DFT results

According to r²SCAN, TiNi6Ga [P4/mmm] (remark: the magnetic order is undecided) has a site magnetic moment (max.) of 0.19 μB, a saturation magnetization of 0.08 T, a magnitude of the spin polarization at the Fermi level of 70 % and an energetic preference for ferromagnetism over the lowest-lying alternative ordering of 3 meV per magnetic atom.
According to r²SCAN, CsPd2As2 [P4/mmm] (no spin) has a mean atomic volume of 25.9 A^3/atom.
At the DD-r2SCANH level, hexagonal KSiBO$_4$ [P6$_3$] shows a calculated bandgap of 9.60 eV.
At the r²SCAN level, Heusler LuCu$_2$In [Fm-3m] shows a D$_{calc}$ of 10.09 g/cm^3, an E$_{hull}$ (compound itself excluded from the hull) of 41 meV/atom, a cohesive energy of 3.96 eV atom⁻¹ and a DOS at the Fermi level of 0.32 per eV per atom.
At the r²SCAN level, hexagonal hafnium tantalum vanadium boride (HfTaVB$_6$) [P6$_3$/mmc] shows a site magnetic moment (max.) of 0.78 μB, a saturation magnetization of 0.00 T, a magnitude of the spin polarization at the Fermi level of 0.0 % and an energetic preference for ferromagnetism over the lowest-lying alternative ordering of -13 meV per magnetic atom.
At the PBE level, monoclinic samarium chromium oxide (Sm$_2$CrO$_6$) [C2/c] shows a D$_{calc}$ of 6.21 g/cm^3 and an E$_{hull}$ (compound itself excluded from the hull) of -27 meV/atom.
According to r2SCAN+rVV10, orthorhombic Pb$_2$OBrCl [Cmme] has a net magnetization of 0.00 μ_B/atom.
At the a learned potential, which relaxed it where DFT didn't level, cubic platinum silver boride (Pt$_3$AgB) [Pm-3m] shows a MLIP-optimized volume of 14.27 A^3/atom, a MLIP formation energy of the MLIP-relaxed structure of -0.042 eV atom⁻¹ and a ΔE$_{hull}$ from MLFF-only structural relaxation of 136 meV/atom.
At the r2SCAN+rVV10 level, orthorhombic potassium copper telluride (KCu$_2$Te$_2$) [Pnnm] shows a D$_{calc}$ of 4.78 g/cm^3, an E$_{hull}$ (compound itself excluded from the hull) of 153 meV/atom, a cohesive energy of 3.18 eV atom⁻¹ and a DOS at the Fermi level of 0.51 per eV per atom.
At the r2SCAN+D4 level, monoclinic N$_3$S$_3$Cl$_3$ [P2$_1$/m] shows a net magnetization of 0.00 μ_B/atom.
At the r2SCAN+D4 level, triclinic Hg$_5$O$_4$Cl$_2$ [P-1] shows a D$_{calc}$ of 8.81 g/cm^3 and an E$_{hull}$ (compound itself excluded from the hull) of 43 meV/atom. In experiments on Hg5O4Cl2 (pinchite, Ibam), the density is 9.5 g/cm³ (natural mineral specimen, specific gravity).
At the r²SCAN level, Gd3FeO6 [Cmc21] shows a D$_{calc}$ of 7.47 g/cm^3, an E$_{hull}$ (compound itself excluded from the hull) of 0 meV/atom and a cohesive energy of 6.62 eV atom⁻¹.
According to r2SCAN+rVV10, hexagonal LiGeP [P6$_3$mc] has a D$_{calc}$ of 3.29 g/cm^3, an E$_{hull}$ (compound itself excluded from the hull) of 57 meV/atom and a cohesive energy of 3.43 eV atom⁻¹.
According to r2SCAN+rVV10, monoclinic CuSiO$_2$F$_2$ [P2$_1$/m] has an E$_f$ of -2.38 eV atom⁻¹.
At the PBE level, B2 TaRu [Pm-3m] shows a net magnetization of 0.00 μ_B/atom.
At the r2SCAN+rVV10 level, orthorhombic chromium oxide (Cr$_2$O$_5$) [Pmmn] shows a compression modulus of 59 GPa.